DFT results

At the DD-PBE0 on HSE06 geometries level, a phosphorus atom occupying a carbon lattice site paired with a vanadium atom occupying a silicon lattice site in 4H-carborundum (4H, q = 0, S = 1, kk configuration (quasi-cubic C and Si sites), C3v symmetry) shows a combined contribution of all carbon atoms to the net spin magnetisation of 0.12 electrons, a combined contribution of all phosphorus atoms to the net spin magnetisation of 0.03 electrons, a combined contribution of all silicon atoms to the net spin magnetisation of 0.17 electrons and a combined contribution of all vanadium atoms to the net spin magnetisation of 1.69 electrons.